Simulation summary

Task: estimate the MACE-MPA-0 (machine-learned potential) result for neutral antisite As on the Ge sublattice (site 2 of 2) in As4 Ge3 (space group P31c) (Ge-rich environment, 28 atoms per supercell).
Answer: defect formation enthalpy ΔHf 0.1 eV

Q: What does DFT-PBE give for ScZr2TaO8 (space group I-4)?
A: The average volume per atom is 11 Å^3/atom.